Calculated properties

Formula & Symmetry & Theory & Theoretical band gap [eV] \\
\hline
AlRbSi & P6$_{3}$/mmc, #194 & r2SCAN+rVV10 & 0.45 \\
Re$_{2}$MoTa & Fm-3m, #225 & r2SCAN & 0.00 \\